DFT results

According to HSE06 on r²SCAN geometries, an In atom (bonded to 6 O; 3.33 Å from the defect) at interstitial H (charge -1; as H on metal; nearest metals Ga at 1.6 Å, In at 1.9 Å, Ga at 2.9 Å, In at 3.3 Å and Ga at 3.4 Å) in amorphous indium gallium zinc oxide with an atomic ratio of In:Ga:Zn = 2:3:1 (remark: such values missed their lab check, which had only other elements; a learned potential made the glass; usually not the lowest form at this charge; includes a lasting rearrangement of the glass) has a QCC C_Q for In-115 of 91 MHz.

According to r2SCAN, an In atom (bonded to 6 O; 2.57 Å from the defect) at an O vacancy (charge +2; the missing O was bonded to 4 In; nearest metals In at 2.1 Å, In at 2.3 Å, In at 2.6 Å, In at 2.7 Å and In at 3.3 Å) in amorphous In2O3 (a-In2O3) (remark: such values missed their lab check, which had only other elements; a learned potential made the glass) has a QCC C_Q for In-115 of 282 MHz and an asymmetry parameter η of the electric field gradient tensor of 0.59.

At the HSE06 on r²SCAN geometries level, an In atom (bonded to 5 O and 1 H; to 6 O without the defect; 2.22 Å from the defect) at an O vacancy holding two H (charge +2; as one H on metal and a hydroxyl; the missing O was bonded to 4 In; nearest metals In at 2.2 Å, In at 2.2 Å, In at 2.2 Å, In at 2.7 Å and In at 3.8 Å) in amorphous In-Ga oxide (In:Ga = 3:1) (remark: such values missed their lab check, which had only other elements; a learned potential made the glass; the sign means little, as η is near 1) shows a QCC C_Q for In-115 of 152 MHz.

According to HSE06 on r²SCAN geometries, an In atom (bonded to 6 O; 3.59 Å from the defect) at interstitial H (charge -1; as a hydroxyl; nearest metals Ga at 2.4 Å, In at 2.6 Å, Ga at 2.7 Å, Ga at 2.8 Å and Ga at 3.1 Å) in amorphous indium gallium oxide with an atomic In:Ga ratio of 1:2 (remark: such values missed their lab check, which had only other elements; a learned potential made the glass; metals trap two of the electrons, and in HSE06 such forms are almost never as stable as charge +1; includes a lasting rearrangement of the glass) has a QCC C_Q for In-115 of -188 MHz.

At the r2SCAN level, an In atom (bonded to 6 O; 3.93 Å from the defect) at an O vacancy holding one H (charge -1; as H on metal; the missing O was bonded to 2 Ga; nearest metals Ga at 1.9 Å, Ga at 2.3 Å, Zn at 2.6 Å, Ga at 2.9 Å and Zn at 3.0 Å) in amorphous indium gallium zinc oxide with an atomic ratio of In:Ga:Zn = 1:4:1 (remark: such values missed their lab check, which had only other elements; a learned potential made the glass; metals trap two of the electrons, and in HSE06 such forms are almost never as stable as charge +1) shows a QCC C_Q for In-115 of 97 MHz and an asymmetry parameter η of the electric field gradient tensor of 0.41.

According to r2SCAN, an In atom (bonded to 5 O and 1 H; to 6 O without the defect; 1.85 Å from the defect) at an O vacancy with one H 2.3 Å away (charge -1; as H on metal; the missing O was bonded to 1 In, 2 Ga and 1 Zn; the metals nearest to the vacant site are Ga at 1.6 Å, In at 1.7 Å, Ga at 2.5 Å, Zn at 2.6 Å and In at 3.7 Å) in amorphous indium gallium zinc oxide with an atomic ratio of In:Ga:Zn = 1:2:1 (remark: such values missed their lab check, which had only other elements; a learned potential made the glass; metals trap two of the electrons, and in HSE06 such forms are almost never as stable as charge +1) has a QCC C_Q for In-115 of 285 MHz and an asymmetry parameter η of the electric field gradient tensor of 0.74.

At the HSE06 on r²SCAN geometries level, an In atom (bonded to 4 O and 1 H; to 5 O without the defect; 2.13 Å from the defect) at an O vacancy holding one H (charge +1; as H on metal; the missing O was bonded to 2 In and 1 Zn; nearest metals In at 2.0 Å, Zn at 2.1 Å, In at 2.1 Å, Zn at 2.9 Å and Ga at 3.6 Å) in amorphous indium gallium zinc oxide with an atomic ratio of In:Ga:Zn = 2:1:2 (remark: such values missed their lab check, which had only other elements; a learned potential made the glass; the sign means little, as η is near 1) shows a QCC C_Q for In-115 of 236 MHz.

At the LAK on r²SCAN geometries level, an In atom (bonded to 5 O; to 6 O without the defect; 3.06 Å from the defect) at interstitial H (charge -1; as H on metal; nearest metals In at 1.9 Å, In at 2.1 Å, Zn at 2.7 Å, Zn at 2.9 Å and In at 3.1 Å) in amorphous indium gallium zinc oxide with an atomic ratio of In:Ga:Zn = 5:1:6 (remark: such values missed their lab check, which had only other elements; a learned potential made the glass; usually not the lowest form at this charge) shows a QCC C_Q for In-115 of 212 MHz.

According to LAK on r²SCAN geometries, an In atom (bonded to 7 O at 2.06 to 2.55 Å) in amorphous indium gallium oxide with an atomic In:Ga ratio of 2:1 (defect-free, quenched sample 8) (remark: such values missed their lab check, which had only other elements; a learned potential made the glass; the sign means little, as η is near 1) has a QCC C_Q for In-115 of 176 MHz.

According to LAK on r²SCAN geometries, an In atom (bonded to 5 O at 2.05 to 2.19 Å) (the lower in coupling of 2 such) in amorphous indium gallium zinc oxide with an atomic ratio of In:Ga:Zn = 4:1:1 (defect-free, quenched sample 5) (remark: such values missed their lab check, which had only other elements; a learned potential made the glass; the sign means little, as η is near 1) has a QCC C_Q for In-115 of -169 MHz.

At the HSE06 on r²SCAN geometries level, an In atom (bonded to 6 O; 4.00 Å from the defect) at an O vacancy with one H 3.3 Å away (charge -1; as H on metal; the missing O was bonded to 2 Ga and 1 Zn; the metals nearest to the vacant site are Ga at 1.6 Å, In at 2.0 Å, Ga at 2.2 Å, Zn at 3.3 Å and In at 3.7 Å) in amorphous indium gallium zinc oxide with an atomic ratio of In:Ga:Zn = 10:1:1 (remark: such values missed their lab check, which had only other elements; a learned potential made the glass; it may ionize in a larger cell; metals trap two of the electrons, and in HSE06 such forms are almost never as stable as charge +1; includes a lasting rearrangement of the glass) shows a QCC C_Q for In-115 of -113 MHz.

At the r2SCAN level, an In atom (bonded to 5 O; 3.27 Å from the defect) at interstitial H (charge -1; as a hydroxyl; nearest metals In at 2.3 Å, Zn at 2.5 Å, In at 2.5 Å, In at 2.7 Å and Zn at 3.0 Å) in amorphous indium gallium zinc oxide with an atomic ratio of In:Ga:Zn = 5:1:3 (remark: such values missed their lab check, which had only other elements; a learned potential made the glass; metals trap two of the electrons, and in HSE06 such forms are almost never as stable as charge +1; includes a lasting rearrangement of the glass) shows a QCC C_Q for In-115 of -200 MHz and an asymmetry parameter η of the electric field gradient tensor of 0.66.

According to LAK on r²SCAN geometries, an In atom (bonded to 5 O; 2.64 Å from the defect) at an O vacancy holding two H (charge +2; as one H on metal and a hydroxyl; the missing O was bonded to 2 In and 2 Zn; nearest metals Zn at 1.9 Å, In at 2.4 Å, Zn at 2.7 Å, In at 2.7 Å and Zn at 3.1 Å) in amorphous In-Zn oxide (In:Zn = 1:2) (remark: such values missed their lab check, which had only other elements; a learned potential made the glass) has a QCC C_Q for In-115 of -163 MHz.

According to LAK on r²SCAN geometries, an In atom (bonded to 6 O at 2.10 to 2.44 Å) in amorphous indium gallium zinc oxide with an atomic ratio of In:Ga:Zn = 2:1:3 (defect-free, quenched sample 7) (remark: such values missed their lab check, which had only other elements; a learned potential made the glass) has a QCC C_Q for In-115 of 185 MHz.

At the LAK on r²SCAN geometries level, an In atom (bonded to 6 O at 2.10 to 2.24 Å) in amorphous In-Ga oxide (In:Ga = 1:1) (defect-free, quenched sample 8) (remark: such values missed their lab check, which had only other elements; a learned potential made the glass) shows a QCC C_Q for In-115 of -102 MHz.

At the LAK on r²SCAN geometries level, an In atom (bonded to 5 O; 3.97 Å from the defect) at an O vacancy holding one H (charge -1; as H on metal; the missing O was bonded to 1 In, 2 Ga and 1 Zn; nearest metals Ga at 1.6 Å, Ga at 1.6 Å, Zn at 2.1 Å, In at 2.1 Å and In at 3.7 Å) in amorphous In-Ga-Zn oxide (In:Ga:Zn = 2:1:1) (remark: such values missed their lab check, which had only other elements; a learned potential made the glass; it may ionize in a larger cell; metals trap two of the electrons, and in HSE06 such forms are almost never as stable as charge +1) shows a QCC C_Q for In-115 of 199 MHz.

According to LAK on r²SCAN geometries, an In atom (bonded to 4 O; to 5 O without the defect; 3.82 Å from the defect) at an O vacancy with one H 2.9 Å away (charge -1; as H on metal; the missing O was bonded to 1 Ga and 2 Zn; the metals nearest to the vacant site are Ga at 1.5 Å, Zn at 1.7 Å, Zn at 1.8 Å, Zn at 2.7 Å and Ga at 3.3 Å) in amorphous In-Ga-Zn oxide (In:Ga:Zn = 1:3:6) (remark: such values missed their lab check, which had only other elements; a learned potential made the glass; metals trap two of the electrons, and in HSE06 such forms are almost never as stable as charge +1) has a QCC C_Q for In-115 of -279 MHz.

At the LAK on r²SCAN geometries level, an In atom (bonded to 5 O at 2.07 to 2.23 Å) in amorphous indium gallium zinc oxide with an atomic ratio of In:Ga:Zn = 3:2:1 (defect-free, quenched sample 3) (remark: such values missed their lab check, which had only other elements; a learned potential made the glass) shows a QCC C_Q for In-115 of 262 MHz.

At the r2SCAN level, an In atom (bonded to 6 O; 3.55 Å from the defect) at interstitial H (charge -1; as a hydroxyl; nearest metals Zn at 2.5 Å, Zn at 2.6 Å, Zn at 2.7 Å, In at 2.9 Å and Zn at 3.2 Å) in amorphous indium zinc oxide with an atomic In:Zn ratio of 1:1 (remark: such values missed their lab check, which had only other elements; a learned potential made the glass; it may ionize in a larger cell; metals trap two of the electrons, and in HSE06 such forms are almost never as stable as charge +1) shows a QCC C_Q for In-115 of -137 MHz and an asymmetry parameter η of the electric field gradient tensor of 0.22.

At the HSE06 on r²SCAN geometries level, an In atom (bonded to 6 O; 3.32 Å from the defect) at interstitial H (charge +1; as a hydroxyl; nearest metals In at 2.6 Å, In at 2.6 Å, In at 2.6 Å, In at 2.8 Å and Zn at 2.8 Å) in amorphous indium zinc oxide with an atomic In:Zn ratio of 5:1 (remark: such values missed their lab check, which had only other elements; a learned potential made the glass; includes a lasting rearrangement of the glass) shows a QCC C_Q for In-115 of -119 MHz.

At the HSE06 on r²SCAN geometries level, an In atom (bonded to 5 O and 1 H; to 5 O without the defect; 2.19 Å from the defect) at interstitial H (charge -1; as H on metal; nearest metals Ga at 1.5 Å, In at 2.2 Å, Ga at 2.7 Å, Ga at 3.1 Å and Ga at 3.2 Å) in amorphous indium gallium oxide with an atomic In:Ga ratio of 1:5 (remark: such values missed their lab check, which had only other elements; a learned potential made the glass; usually not the lowest form at this charge) shows a QCC C_Q for In-115 of -235 MHz.

At the LAK on r²SCAN geometries level, an In atom (bonded to 5 O; 3.62 Å from the defect) at an O vacancy holding one H (charge +1; as H on metal; the missing O was bonded to 3 In; nearest metals In at 2.0 Å, In at 2.1 Å, In at 2.3 Å, Zn at 2.8 Å and Ga at 3.3 Å) in amorphous In-Ga-Zn oxide (In:Ga:Zn = 3:1:1) (remark: such values missed their lab check, which had only other elements; a learned potential made the glass; includes a lasting rearrangement of the glass) shows a QCC C_Q for In-115 of -193 MHz.

At the HSE06 on r²SCAN geometries level, an In atom (bonded to 5 O; 3.90 Å from the defect) at an O vacancy holding two H (charge 0; as two H on metals; the missing O was bonded to 2 In and 2 Zn; nearest metals Zn at 1.8 Å, In at 2.2 Å, In at 2.4 Å, Zn at 2.6 Å and Ga at 3.3 Å) in amorphous In-Ga-Zn oxide (In:Ga:Zn = 1:1:2) (remark: such values missed their lab check, which had only other elements; a learned potential made the glass) shows a QCC C_Q for In-115 of -226 MHz.

At the r²SCAN with semicore states level, an In atom (bonded to 5 O at 2.06 to 2.31 Å) in amorphous indium gallium zinc oxide with an atomic ratio of In:Ga:Zn = 1:1:4 (defect-free, quenched sample 5) (remark: such values missed their lab check, which had only other elements; a learned potential made the glass) shows a QCC C_Q for In-115 of -301 MHz.

At the HSE06 on r²SCAN geometries level, an In atom (bonded to 5 O; 3.93 Å from the defect) at interstitial H (charge -1; as a hydroxyl; nearest metals Zn at 2.5 Å, Zn at 2.6 Å, Zn at 2.6 Å, In at 2.7 Å and In at 2.8 Å) in amorphous indium zinc oxide with an atomic In:Zn ratio of 2:1 (remark: such values missed their lab check, which had only other elements; a learned potential made the glass; it may ionize in a larger cell; metals trap two of the electrons, and in HSE06 such forms are almost never as stable as charge +1) shows a QCC C_Q for In-115 of -210 MHz.

According to LAK on r²SCAN geometries, an In atom (bonded to 5 O; 2.77 Å from the defect) at an O vacancy with one H 4.0 Å away (charge +1; as H on metal; the missing O was bonded to 1 In and 2 Zn; the metals nearest to the vacant site are Zn at 1.8 Å, In at 2.2 Å, Zn at 2.3 Å, In at 2.8 Å and Ga at 3.1 Å) in a-InGaZnO4 obtained at a quenching rate of 270 K ps⁻¹ (remark: such values missed their lab check, which had only other elements; a learned potential made the glass; includes a lasting rearrangement of the glass) has a QCC C_Q for In-115 of 242 MHz.